HSE06 on r2SCAN geometries run on amorphous-phase InGaZnO4, Ga atom (bonded to 4 O at 1.79 to 1.88 Å), non-defective cell, melt-quench realization 1 (remark: such values missed their lab check; a learned potential made the glass; the sign means little, as η is near 1) finished: C_Q(⁷¹Ga) = -22.2 MHz
r2SCAN run on amorphous Ga2O3, Ga atom (bonded to 5 O; 2.49 Å from the defect) at interstitial H (charge +1; as a hydroxyl; nearest metals Ga at 2.3 Å, Ga at 2.4 Å, Ga at 2.5 Å, Ga at 2.7 Å and Ga at 3.1 Å) (remark: such values missed their lab check; a learned potential made the glass) finished: C_Q(⁷¹Ga) = 21.7 MHz, EFG asymmetry parameter η = 0.18
LAK on r2SCAN geometries run on amorphous Ga-Zn-O with Ga:Zn = 5:1, Ga atom (bonded to 4 O; 3.85 Å from the defect) (the higher in coupling of 2 such) at interstitial H (charge +1; as a hydroxyl; nearest metals Ga at 2.5 Å, Ga at 2.5 Å, Zn at 2.6 Å, Zn at 2.9 Å and Ga at 3.1 Å) (remark: such values missed their lab check; a learned potential made the glass) finished: C_Q(⁷¹Ga) = 18.3 MHz